Computed values

r2SCAN+D4 gives CaMg2O8P2 [P-3] an ε(0) of 6.9.
r2SCAN meta-GGA predicts that O8Si2TaY [I-4m2] has an ε(0) of 12.4.
GGA-PBEsol predicts that GeO8Si2Sn [Cmm2] has an ε(0) of 14.3.
GGA-PBEsol predicts that GaInO4Zn [R3m] (-4.5% uniaxial deformation along [11-20], cell otherwise fixed) (remark: doubtful) has an ε(0) of 10.7.